Calculated properties

We ran a collision-limit estimate on CCSD(T)//PBE0-D3(BJ) on the gas-phase reaction GeCl3(OtBu) → GeCl3 + OtBu (remark: not checked against measurements) and found that its upper-limit estimate of log10(k∞ / s⁻¹) at T = 200 °C is -21.8, its upper-limit estimate of log10(k∞ / s⁻¹) at T = 300 °C is -14.6 and its upper-limit estimate of log10(k∞ / s⁻¹) at T = 400 °C is -9.5. We ran a collision-limit estimate on PBE0-D3(BJ) on the gas-phase reaction TeMe(NEtMe) → TeMe + NEtMe (remark: not checked against measurements; spin-orbit coupling is treated only roughly) and found that its upper-limit estimate of log10(k∞ / s⁻¹) at T = 200 °C is 1.2, its upper-limit estimate of log10(k∞ / s⁻¹) at T = 300 °C is 4.3 and its upper-limit estimate of log10(k∞ / s⁻¹) at T = 400 °C is 6.4. When the gas-phase reaction CoCp(CO)(SMe2) → CoCp(SMe2) + CO is calculated with a collision-limit estimate on r²SCAN-D4//PBE0-D3(BJ) (remark: not checked against measurements; a ground state's spin is unsure), the upper-limit estimate of log10(k∞ / s⁻¹) at T = 200 °C is -2.0, the upper-limit estimate of log10(k∞ / s⁻¹) at T = 300 °C is 1.7 and the upper-limit estimate of log10(k∞ / s⁻¹) at T = 400 °C is 4.3. When the gas-phase reaction Ti(MeCp)I3 → Ti(MeCp)I2 + I is calculated with a collision-limit estimate on PBE0-D3(BJ) (remark: not checked against measurements), the upper-limit estimate of log10(k∞ / s⁻¹) at T = 200 °C is -5.7, the upper-limit estimate of log10(k∞ / s⁻¹) at T = 300 °C is -1.7 and the upper-limit estimate of log10(k∞ / s⁻¹) at T = 400 °C is 1.2. When the gas-phase reaction Ti(OMe)4(NHMe2) → Ti(OMe)4 + HNMe2 is calculated with a collision-limit estimate on ωB97M-V//PBE0-D3(BJ) (remark: not checked against measurements), the upper-limit estimate of log10(k∞ / s⁻¹) at T = 200 °C is 12.3. When the gas-phase reaction In(OSiMe3)3 → In(OSiMe3)2 + OSiMe3 is calculated with a collision-limit estimate on PBE0-D3(BJ) (remark: not checked against measurements), the upper-limit estimate of log10(k∞ / s⁻¹) at T = 200 °C is -18.0, the upper-limit estimate of log10(k∞ / s⁻¹) at T = 300 °C is -11.2 and the upper-limit estimate of log10(k∞ / s⁻¹) at T = 400 °C is -6.4. When the gas-phase reaction ZnMeI → ZnI + Me is calculated with a collision-limit estimate on ωB97M-V//PBE0-D3(BJ) (remark: not checked against measurements), the upper-limit estimate of log10(k∞ / s⁻¹) at T = 200 °C is -15.5, the upper-limit estimate of log10(k∞ / s⁻¹) at T = 300 °C is -9.6 and the upper-limit estimate of log10(k∞ / s⁻¹) at T = 400 °C is -5.5. When the gas-phase reaction Cu(acac)(PH3) → Cu(acac) + PH3 (acac: acetylacetonato) is calculated with a collision-limit estimate on ωB97M-V//PBE0-D3(BJ) (remark: not checked against measurements), the upper-limit estimate of log10(k∞ / s⁻¹) at T = 200 °C is 2.5, the upper-limit estimate of log10(k∞ / s⁻¹) at T = 300 °C is 5.0 and the upper-limit estimate of log10(k∞ / s⁻¹) at T = 400 °C is 6.7. When the gas-phase reaction SiH3(NMe2) → SiH2(NMe2) + H is calculated with a collision-limit estimate on PBE0-D3(BJ) (remark: not checked against measurements), the upper-limit estimate of log10(k∞ / s⁻¹) at T = 200 °C is -22.0, the upper-limit estimate of log10(k∞ / s⁻¹) at T = 300 °C is -15.3 and the upper-limit estimate of log10(k∞ / s⁻¹) at T = 400 °C is -10.5. When the gas-phase reaction BH2Me → BHMe + H is calculated with a collision-limit estimate on r²SCAN-D4//PBE0-D3(BJ) (remark: not checked against measurements), the upper-limit estimate of log10(k∞ / s⁻¹) at T = 200 °C is -29.1, the upper-limit estimate of log10(k∞ / s⁻¹) at T = 300 °C is -21.1 and the upper-limit estimate of log10(k∞ / s⁻¹) at T = 400 °C is -15.4. When the gas-phase reaction GeMe3(OCH2CF3) → GeMe3 + OCH2CF3 is calculated with a collision-limit estimate on PBE0-D3(BJ) (remark: not checked against measurements), the upper-limit estimate of log10(k∞ / s⁻¹) at T = 200 °C is -22.8, the upper-limit estimate of log10(k∞ / s⁻¹) at T = 300 °C is -15.3 and the upper-limit estimate of log10(k∞ / s⁻¹) at T = 400 °C is -10.1. When the gas-phase reaction GeH3Et → GeH2Et + H is calculated with a collision-limit estimate on ωB97M-V//PBE0-D3(BJ) (remark: not checked against measurements), the upper-limit estimate of log10(k∞ / s⁻¹) at T = 200 °C is -22.0, the upper-limit estimate of log10(k∞ / s⁻¹) at T = 300 °C is -15.2 and the upper-limit estimate of log10(k∞ / s⁻¹) at T = 400 °C is -10.4. We ran a collision-limit estimate on ωB97M(2)//PBE0-D3(BJ) on the gas-phase reaction Nb(NtBu)I3 → Nb(NtBu)I2 + I (remark: not checked against measurements) and found that its upper-limit estimate of log10(k∞ / s⁻¹) at T = 200 °C is -16.3, its upper-limit estimate of log10(k∞ / s⁻¹) at T = 300 °C is -10.2 and its upper-limit estimate of log10(k∞ / s⁻¹) at T = 400 °C is -6.0. We ran a collision-limit estimate on r²SCAN-D4//PBE0-D3(BJ) on the gas-phase reaction ZrF2Cl2 → ZrFCl2 + F (remark: not checked against measurements) and found that its upper-limit estimate of log10(k∞ / s⁻¹) at T = 200 °C is -53.3, its upper-limit estimate of log10(k∞ / s⁻¹) at T = 300 °C is -41.0 and its upper-limit estimate of log10(k∞ / s⁻¹) at T = 400 °C is -32.4. When the gas-phase reaction Ag(EtCp) → Ag + EtCp is calculated with a collision-limit estimate on PBE0-D3(BJ) (remark: not checked against measurements), the upper-limit estimate of log10(k∞ / s⁻¹) at T = 200 °C is 1.7, the upper-limit estimate of log10(k∞ / s⁻¹) at T = 300 °C is 4.2 and the upper-limit estimate of log10(k∞ / s⁻¹) at T = 400 °C is 6.0. When the gas-phase reaction AlBr3(C2H4) → AlBr3 + C2H4 is calculated with a collision-limit estimate on r²SCAN-D4//PBE0-D3(BJ) (remark: not checked against measurements), the upper-limit estimate of log10(k∞ / s⁻¹) at T = 200 °C is 11.4, the upper-limit estimate of log10(k∞ / s⁻¹) at T = 300 °C is 12.4 and the upper-limit estimate of log10(k∞ / s⁻¹) at T = 400 °C is 13.1. We ran a collision-limit estimate on ωB97M(2)//PBE0-D3(BJ) on the gas-phase reaction Pt(EtCp)2 → Pt(EtCp) + EtCp (remark: not checked against measurements) and found that its upper-limit estimate of log10(k∞ / s⁻¹) at T = 200 °C is -19.1, its upper-limit estimate of log10(k∞ / s⁻¹) at T = 300 °C is -12.0 and its upper-limit estimate of log10(k∞ / s⁻¹) at T = 400 °C is -6.9. We ran a collision-limit estimate on PBE0-D3(BJ) on the gas-phase reaction GaCl2(NHtBu) → GaCl2 + NHtBu (remark: not checked against measurements) and found that its upper-limit estimate of log10(k∞ / s⁻¹) at T = 200 °C is -16.4, its upper-limit estimate of log10(k∞ / s⁻¹) at T = 300 °C is -10.1 and its upper-limit estimate of log10(k∞ / s⁻¹) at T = 400 °C is -5.7. When the gas-phase reaction CH2Br2 → CHBr2 + H is calculated with a collision-limit estimate on ωB97M(2)//PBE0-D3(BJ) (remark: not checked against measurements), the upper-limit estimate of log10(k∞ / s⁻¹) at T = 200 °C is -27.8, the upper-limit estimate of log10(k∞ / s⁻¹) at T = 300 °C is -19.9 and the upper-limit estimate of log10(k∞ / s⁻¹) at T = 400 °C is -14.4. We ran a collision-limit estimate on ωB97M(2)//PBE0-D3(BJ) on the gas-phase reaction Zr(MeCp)Et3 → Zr(MeCp)Et2 + Et (remark: not checked against measurements) and found that its upper-limit estimate of log10(k∞ / s⁻¹) at T = 200 °C is -9.5, its upper-limit estimate of log10(k∞ / s⁻¹) at T = 300 °C is -4.4 and its upper-limit estimate of log10(k∞ / s⁻¹) at T = 400 °C is -0.8. When the gas-phase reaction ScCp2(NHMe) → ScCp2 + NHMe is calculated with a collision-limit estimate on r²SCAN-D4//PBE0-D3(BJ) (remark: not checked against measurements), the upper-limit estimate of log10(k∞ / s⁻¹) at T = 200 °C is -17.9, the upper-limit estimate of log10(k∞ / s⁻¹) at T = 300 °C is -11.3 and the upper-limit estimate of log10(k∞ / s⁻¹) at T = 400 °C is -6.7. When the gas-phase reaction SiEtCl3 → SiEtCl2 + Cl is calculated with a collision-limit estimate on CCSD(T)//PBE0-D3(BJ) (remark: not checked against measurements), the upper-limit estimate of log10(k∞ / s⁻¹) at T = 200 °C is -34.0, the upper-limit estimate of log10(k∞ / s⁻¹) at T = 300 °C is -25.0 and the upper-limit estimate of log10(k∞ / s⁻¹) at T = 400 °C is -18.8. We ran a collision-limit estimate on ωB97M(2)//PBE0-D3(BJ) on the gas-phase reaction ZrCl3(iPr-amd) → ZrCl3 + iPr-amd (iPr-amd: N,N'-diisopropylacetamidinato) (remark: not checked against measurements) and found that its upper-limit estimate of log10(k∞ / s⁻¹) at T = 200 °C is -31.9, its upper-limit estimate of log10(k∞ / s⁻¹) at T = 300 °C is -22.8 and its upper-limit estimate of log10(k∞ / s⁻¹) at T = 400 °C is -16.5. When the gas-phase reaction Co(EtCp)2 → Co(EtCp) + EtCp is calculated with a collision-limit estimate on ωB97M-V//PBE0-D3(BJ) (remark: not checked against measurements; a ground state's spin is unsure), the upper-limit estimate of log10(k∞ / s⁻¹) at T = 200 °C is -17.5, the upper-limit estimate of log10(k∞ / s⁻¹) at T = 300 °C is -10.7 and the upper-limit estimate of log10(k∞ / s⁻¹) at T = 400 °C is -6.0. We ran a collision-limit estimate on PBE0-D3(BJ) on the gas-phase reaction InMe(OH)2 → InMe(OH) + OH (remark: not checked against measurements) and found that its upper-limit estimate of log10(k∞ / s⁻¹) at T = 200 °C is -20.7, its upper-limit estimate of log10(k∞ / s⁻¹) at T = 300 °C is -14.0 and its upper-limit estimate of log10(k∞ / s⁻¹) at T = 400 °C is -9.3. When the gas-phase reaction Cu(hfac)2(thf) → Cu(hfac)2 + THF (hfac: hexafluoroacetylacetonato, thf: tetrahydrofuran) is calculated with a collision-limit estimate on ωB97M(2)//PBE0-D3(BJ) (remark: not checked against measurements), the upper-limit estimate of log10(k∞ / s⁻¹) at T = 200 °C is 11.6 and the upper-limit estimate of log10(k∞ / s⁻¹) at T = 300 °C is 12.9. We ran a collision-limit estimate on PBE0-D3(BJ) on the gas-phase reaction Ti(NiPr2)(OMe)3 → Ti(OMe)3 + NiPr2 (remark: not checked against measurements) and found that its upper-limit estimate of log10(k∞ / s⁻¹) at T = 200 °C is -9.1, its upper-limit estimate of log10(k∞ / s⁻¹) at T = 300 °C is -3.7 and its upper-limit estimate of log10(k∞ / s⁻¹) at T = 400 °C is 0.1. When the gas-phase reaction ZrCl3(OSiMe3) → ZrCl3 + OSiMe3 is calculated with a collision-limit estimate on PBE0-D3(BJ) (remark: not checked against measurements), the upper-limit estimate of log10(k∞ / s⁻¹) at T = 200 °C is -41.0, the upper-limit estimate of log10(k∞ / s⁻¹) at T = 300 °C is -30.5 and the upper-limit estimate of log10(k∞ / s⁻¹) at T = 400 °C is -23.1. When the gas-phase reaction Sn(CH2SiMe3)Cl3 → SnCl3 + CH2SiMe3 is calculated with a collision-limit estimate on r²SCAN-D4//PBE0-D3(BJ) (remark: not checked against measurements), the upper-limit estimate of log10(k∞ / s⁻¹) at T = 200 °C is -8.8, the upper-limit estimate of log10(k∞ / s⁻¹) at T = 300 °C is -3.7 and the upper-limit estimate of log10(k∞ / s⁻¹) at T = 400 °C is -0.1. When the gas-phase reaction RhCp(chd) → RhCp + chd (chd: 1,3-cyclohexadiene) is calculated with a collision-limit estimate on ωB97M(2)//PBE0-D3(BJ) (remark: not checked against measurements), the upper-limit estimate of log10(k∞ / s⁻¹) at T = 200 °C is -21.0, the upper-limit estimate of log10(k∞ / s⁻¹) at T = 300 °C is -13.8 and the upper-limit estimate of log10(k∞ / s⁻¹) at T = 400 °C is -8.8. We ran a collision-limit estimate on PBE0-D3(BJ) on the gas-phase reaction BaF2 → BaF + F (remark: not checked against measurements) and found that its upper-limit estimate of log10(k∞ / s⁻¹) at T = 200 °C is -47.4, its upper-limit estimate of log10(k∞ / s⁻¹) at T = 300 °C is -36.4 and its upper-limit estimate of log10(k∞ / s⁻¹) at T = 400 °C is -28.6. When the gas-phase reaction AlBr3(CO) → AlBr3 + CO is calculated with a collision-limit estimate on ωB97M-V//PBE0-D3(BJ) (remark: not checked against measurements; at the collision or kT/h limit), the upper-limit estimate of log10(k∞ / s⁻¹) at T = 300 °C is 13.1 and the upper-limit estimate of log10(k∞ / s⁻¹) at T = 400 °C is 13.1.